With ωB97X-D3(BJ), we obtain for the TS of the ligand exchange AlH(CH3)2(g) + SnCl4(g) → AlH(CH3)Cl(g) + Sn(CH3)Cl3(g) (on the singlet potential energy surface) a d(Sn–C) of the forming bond of 2.85 Å and a Mayer bond index for the forming Sn-C bond of 0.26.